Computed values

1. H-transfer step from adsorbed CHCHCHC to the Mo(110) surface, CHCHCHC* → CCHCHC* + H*: harmonic transition-state theory on rev-vdW-DF2 (remark: this method missed its lab check on barriers) decadic logarithm of the forward rate coefficient in s⁻¹ at 200 °C 7.4, decadic logarithm of the forward rate coefficient in s⁻¹ at 300 °C 8.5, decadic logarithm of the forward rate coefficient in s⁻¹ at 400 °C 9.2, log10 of the reverse rate coefficient in s⁻¹ per surface site at 300 °C, for unit coverages of the reacting species 4.9
2. reaction C2H4* → 2 CH2* on Mo/Si-terminated tetragonal MoSi2(110): harmonic transition-state theory on rev-vdW-DF2 (remark: this method missed its lab check on barriers) decadic logarithm of the forward rate coefficient in s⁻¹ at 200 °C -1.7, decadic logarithm of the forward rate coefficient in s⁻¹ at 300 °C 1.1, decadic logarithm of the forward rate coefficient in s⁻¹ at 400 °C 3.0, log10 of the reverse rate coefficient in s⁻¹ per surface site at 300 °C, for unit coverages of the reacting species 0.2, log10 of the probability of reaction per surface impingement from the gas at 300 °C -5.5
3. H-transfer step from adsorbed CH₃C(CH₂)CHC(CH₃)CH₂O to the Ru(101̄1) surface, CH₃C(CH₂)CHC(CH₃)CH₂O* → CH₃C(CH)CHC(CH₃)CH₂O* + H*: harmonic transition-state theory on RPBE//rev-vdW-DF2 decadic logarithm of the forward rate coefficient in s⁻¹ at 200 °C 7.6, decadic logarithm of the forward rate coefficient in s⁻¹ at 300 °C 8.5, decadic logarithm of the forward rate coefficient in s⁻¹ at 400 °C 9.1, log10 of the reverse rate coefficient in s⁻¹ per surface site at 300 °C, for unit coverages of the reacting species 3.8
4. surface reaction NH₃(ads) + F(ads) → NH₂(ads) + HF(ads) on Ir(211): harmonic transition-state theory on rev-vdW-DF2 (remark: this method missed its lab check on barriers; a lower minimum lies just before the saddle) log10(kf/s⁻¹) at 200 °C, per site at unit coverages 5.0, log10(kf/s⁻¹) at 300 °C, per site at unit coverages 6.4, log10(kf/s⁻¹) at 400 °C, per site at unit coverages 7.3
5. the reaction CH3C(CH2)O* → CH3C(CH)O* + H* on Cu(111): harmonic transition-state theory on rev-vdW-DF2 (remark: this method missed its lab check on barriers) decadic logarithm of the forward rate coefficient in s⁻¹ at 200 °C 2.7, decadic logarithm of the forward rate coefficient in s⁻¹ at 300 °C 4.5, decadic logarithm of the forward rate coefficient in s⁻¹ at 400 °C 5.7, log10 of the reverse rate coefficient in s⁻¹ per surface site at 300 °C, for unit coverages of the reacting species 6.7
6. elementary step COH* + * → OH* + C* on Rh(211): harmonic transition-state theory on optB88-vdW//rev-vdW-DF2 (remark: the same calculation in rev-vdW-DF2 missed its lab check on barriers) decadic logarithm of the forward rate coefficient in s⁻¹ at 200 °C 2.8, decadic logarithm of the forward rate coefficient in s⁻¹ at 300 °C 4.5, decadic logarithm of the forward rate coefficient in s⁻¹ at 400 °C 5.7, log10 of the reverse rate coefficient in s⁻¹ per surface site at 300 °C, for unit coverages of the reacting species 0.5
7. reaction AlH(EtCp)* → AlH* + (EtCp)* on Al/Ni-terminated NiAl(110): harmonic transition-state theory on optB88-vdW//rev-vdW-DF2 (remark: the same calculation in rev-vdW-DF2 missed its lab check on barriers) decadic logarithm of the forward rate coefficient in s⁻¹ at 200 °C -2.3, decadic logarithm of the forward rate coefficient in s⁻¹ at 300 °C 0.4, decadic logarithm of the forward rate coefficient in s⁻¹ at 400 °C 2.3, log10 of the reverse rate coefficient in s⁻¹ per surface site at 300 °C, for unit coverages of the reacting species 4.8
8. reaction TiF₂* + H* → TiF* + HF* on Al-terminated Al₃Ti(110): harmonic transition-state theory on r²SCAN+rVV10//rev-vdW-DF2 (remark: the same calculation in rev-vdW-DF2 missed its lab check on barriers; the saddle is only one stage's, and another may be higher; DFT didn't follow the whole path) log10(kf/s⁻¹) at 200 °C, per site at unit coverages -10.1, log10(kf/s⁻¹) at 300 °C, per site at unit coverages -5.8, log10(kf/s⁻¹) at 400 °C, per site at unit coverages -2.8, log10 of the reverse rate coefficient in s⁻¹ per surface site at 300 °C, for unit coverages of the reacting species 9.5
9. SiCl₂N(CH₃)₂(ads) → N(CH₃)₂(ads) + SiCl₂(ads) on C54-phase TiSi₂(111) with Si termination: harmonic transition-state theory on optB88-vdW//rev-vdW-DF2 (remark: the same calculation in rev-vdW-DF2 missed its lab check on barriers) decadic logarithm of the forward rate coefficient in s⁻¹ at 200 °C 6.8, decadic logarithm of the forward rate coefficient in s⁻¹ at 300 °C 8.1, decadic logarithm of the forward rate coefficient in s⁻¹ at 400 °C 9.0, log10 of the reverse rate coefficient in s⁻¹ per surface site at 300 °C, for unit coverages of the reacting species 11.1
10. the reaction Mo(N(CH3)2)3(NH2)* → Mo(N(CH3)2)2(NH2)* + N(CH3)2* on Mo/N-terminated β-Mo2N(001): harmonic transition-state theory on RPBE//rev-vdW-DF2 (remark: the barrier may be too low, as DFT didn't follow the whole path) decadic logarithm of the forward rate coefficient in s⁻¹ at 200 °C 2.0, decadic logarithm of the forward rate coefficient in s⁻¹ at 300 °C 3.7, decadic logarithm of the forward rate coefficient in s⁻¹ at 400 °C 4.9, log10 of the reverse rate coefficient in s⁻¹ per surface site at 300 °C, for unit coverages of the reacting species -2.4
11. formation of dmap* and BH₂* from BH₂OCH(CH₂N(CH₃)₂)(CH₃)* on the (111) surface of nickel, dmap: 1-dimethylamino-2-propoxide: harmonic transition-state theory on RPBE//rev-vdW-DF2 decadic logarithm of the forward rate coefficient in s⁻¹ at 200 °C -0.7, decadic logarithm of the forward rate coefficient in s⁻¹ at 300 °C 1.7, decadic logarithm of the forward rate coefficient in s⁻¹ at 400 °C 3.4, log10 of the reverse rate coefficient in s⁻¹ per surface site at 300 °C, for unit coverages of the reacting species 6.0, log10 of the probability of reaction per surface impingement from the gas at 300 °C -15.8